Calculated properties

Calculations on AlCo2Mo2 (space group #71) with r2SCAN yield a density ρ of 8.435 g/cc, an average nearest-neighbour interatomic distance of 2.361 Å, a unit-cell parameter a of 3.886 Å, a lattice constant b of 4.837 Å, a lattice constant c of 7.054 Å and an average distance from the Mo site to its 11 nearest neighbors of 2.700 Å.